Compound & Space group & Functional & V/N [Å³/atom] \\
\hline
WMoN2 & Cm & r2SCAN & 10 \\